PBEsol predicts that tetragonal Sn$_{3}$Ge$_{2}$C (I$\bar{4}$m2) (remark: without LO-TO splitting) has an ω$_{max}$(Γ) of 438 1/cm.

PBEsol predicts that rhombohedral CaBi$_{2}$HfO$_{6}$ (R3) (under biaxial strain of -3.6% in the (0001) plane, other dimensions fixed) (remark: without LO-TO splitting) has an ω$_{max}$(Γ) of 694 1/cm.

HSE06+D3(BJ) predicts that 2H-NbSe$_{2}$ (shear strain of +1.5% between the [1$\bar{1}$00] and [0001] directions) (remark: without LO-TO splitting) has an ω$_{max}$(Γ) of 326 1/cm.

HSE06 gives rhombohedral Hg$_{2}$Zn$_{4}$S$_{5}$Se (R3m) (-1% equibiaxial strain in (0001)) (remark: without LO-TO splitting) an ω$_{max}$(Γ) of 338 1/cm.

PET-OMat-S (machine-learned potential) predicts that orthorhombic ordered Hf$_{0.5}$Ti$_{0.5}$PtW (Imm2) (cell parameters taken from HfTiNi$_{2}$W$_{2}$) (remark: without LO-TO splitting) has an ω$_{max}$(Γ) of 327 1/cm.

SG4 predicts that B19 NbPt (+0.8% uniaxial deformation along [001]) (remark: without LO-TO splitting) has an ω$_{max}$(Γ) of 215 1/cm.

PET-OMAD-S (machine-learned potential) gives cubic Cs$_{2}$SCl$_{6}$ (Fm$\bar{3}$m) (remark: without LO-TO splitting) an ω$_{max}$(Γ) of 358 1/cm.

PBEsol predicts that rhombohedral Ca$_{2}$AgO$_{6}$I (R3) (uniaxial strain ∥ [1$\bar{1}$00]: +4.5%, transverse dimensions constant) (remark: without LO-TO splitting) has an ω$_{max}$(Γ) of 645 1/cm.

PBEsol predicts that cubic KSrHgP (F$\bar{4}$3m) (remark: without LO-TO splitting) has an ω$_{max}$(Γ) of 162 1/cm.

HSE12s gives tetragonal Ru$_{2}$Ni$_{3}$Ag (P4/mmm) (remark: without LO-TO splitting) an ω$_{max}$(Γ) of 260 1/cm.

SOGGA11 gives Ag3PS4 (P-43m) (+1.5% biaxial strain in the (111) plane) (remark: without LO-TO splitting) an ω$_{max}$(Γ) of 438 1/cm.

LDA predicts that tetragonal Ga$_{2}$Te$_{5}$ (I4/m) (+2.25% uniaxial deformation along [100]) (remark: without LO-TO splitting) has an ω$_{max}$(Γ) of 231 1/cm.

PBEsol predicts that hexagonal Ti$_{2}$NiPdGa$_{2}$ (P$\bar{6}$m2) (at a pressure of 12 GPa) (remark: without LO-TO splitting) has an ω$_{max}$(Γ) of 335 1/cm.

PET-OMat-S (machine-learned potential) predicts that rhombohedral Sc$_{2}$Co$_{3}$Ga (R$\bar{3}$m) (uniaxial strain ∥ [1$\bar{1}$00]: +1%, transverse dimensions constant) (remark: without LO-TO splitting) has an ω$_{max}$(Γ) of 328 1/cm.

HSE06 gives orthorhombic NbMo$_{2}$Al$_{9}$ (Fmmm) (remark: without LO-TO splitting) an ω$_{max}$(Γ) of 412 1/cm.

PBEsol predicts that Zr4PtCu (I422) (remark: without LO-TO splitting) has an ω$_{max}$(Γ) of 242 1/cm.

r2SCAN predicts that HgCd2S2Se (R3m) (remark: without LO-TO splitting) has an ω$_{max}$(Γ) of 281 1/cm.

PBEsol predicts that GaB2Sb3 (P3m1) (remark: without LO-TO splitting) has an ω$_{max}$(Γ) of 574 1/cm.

LDA predicts that hexagonal ordered CaCuAs$_{0.5}$Sb$_{0.5}$ (P$\bar{6}$m2) (remark: without LO-TO splitting) has an ω$_{max}$(Γ) of 253 1/cm.

HSE06 predicts that trigonal Y$_{3}$PdAg$_{2}$ (P$\bar{3}$m1) (remark: without LO-TO splitting) has an ω$_{max}$(Γ) of 153 1/cm.

PBEsol gives tetragonal Cd$_{2}$SiO$_{4}$ (I4/mmm) (cell parameters taken from Sr$_{2}$SiO$_{4}$) (remark: without LO-TO splitting) an ω$_{max}$(Γ) of 582 1/cm.

r2SCAN predicts that full-Heusler Sr$_{2}$AuBi (remark: without LO-TO splitting) has an ω$_{max}$(Γ) of 116 1/cm.

PBEsol predicts that WInO4 (P21/c) (-1.2% uniaxial strain along [100]) (remark: without LO-TO splitting) has an ω$_{max}$(Γ) of 765 1/cm.

PBEsol gives rhombohedral ordered Hg$_{0.2}$Zn$_{0.8}$S$_{0.6}$Se$_{0.4}$ (R3m) (remark: without LO-TO splitting) an ω$_{max}$(Γ) of 329 1/cm.

PET-OMAD-S+D3(BJ) (machine-learned potential) predicts that rhombohedral ordered Ga$_{0.75}$Al$_{0.25}$P (R3m) (remark: without LO-TO splitting) has an ω$_{max}$(Γ) of 453 1/cm.

r2SCAN gives Ca2OTe (P4/nmm) (remark: without LO-TO splitting) an ω$_{max}$(Γ) of 421 1/cm.

MACE-MPA-0 (machine-learned potential) gives WRu2Cu (Ama2) (remark: without LO-TO splitting) an ω$_{max}$(Γ) of 206 1/cm.

PBEsol predicts that orthorhombic Co$_{4}$Ni (Immm) (under biaxial strain of +2.4% in the (100) plane, other dimensions fixed) (remark: without LO-TO splitting) has an ω$_{max}$(Γ) of 229 1/cm.

HSE06+D3 gives hexagonal ordered GaTe$_{0.5}$Se$_{0.5}$ (P$\bar{6}$m2) (-1.2% uniaxial deformation along [11$\bar{2}$0]) (remark: without LO-TO splitting) an ω$_{max}$(Γ) of 302 1/cm.

MACE-MPA-0 (machine-learned potential) gives Ca3ZnO4 (Pm) (remark: without LO-TO splitting) an ω$_{max}$(Γ) of 460 1/cm.

PBEsol gives tetragonal Ti$_{3}$Ni$_{2}$Ga (P4/mmm) (remark: without LO-TO splitting) an ω$_{max}$(Γ) of 276 1/cm.

r2SCAN predicts that tetragonal EuAgSeF (P4/nmm) (+3% uniaxial deformation along [110]) (remark: without LO-TO splitting) has an ω$_{max}$(Γ) of 282 1/cm.